Computed values

r²SCAN predicts that orthorhombic PuWB₄ (Pbam) has an average Bader volume of Pu of 16.9 Å³, an average Bader volume of W of 13.3 Å³ and an average Bader volume of B of 8.5 Å³.
r²SCAN gives cubic CsPbF3 (Pm-3m) an average Bader volume of Cs of 38.0 Å³, an average Bader volume of Pb of 21.0 Å³ and an average Bader volume of F of 17.9 Å³.